{"formula": "W₃Ta₂", "sg": "R-3m, no. 166", "case": "neutral V_W center (next to 4 Ta and 4 W), 35-atom supercell", "xc": "r2SCAN+SOC", "density of states within about 0.4 eV of the Fermi level [states/eV per atom]": 0.555}
{"formula": "InNiIrSc", "sg": "F-43m, no. 216", "case": "neutral Sc_Ir center, 32-atom supercell", "xc": "GGA-PBEsol", "density of states within about 0.4 eV of the Fermi level [states/eV per atom]": 0.631}
{"formula": "BiPd₃Ca", "sg": "Imma, no. 74", "case": "neutral Bi_Ca center, 30-atom supercell", "xc": "OFR2", "density of states within about 0.4 eV of the Fermi level [states/eV per atom]": 0.478}
{"formula": "Cu₆PdPt₅", "sg": "P2/m, no. 10", "case": "Al_Pt center (next to 8 Cu and 4 Pt), on 1 of 10 sublattice sites", "xc": "HSE", "density of states within about 0.4 eV of the Fermi level [states/eV per atom]": 0.372}